Calculated properties

Formula, System, Functional, Remark, Strain energy relative to the stress-free cell [meV per formula unit], Mean in-plane stress (positive if tensile) [GPa]
rutile modification of TiO2, Imma phase under -2% (110) epitaxial strain, DFT-LDA, not checked against measurements, 50.5, -13.7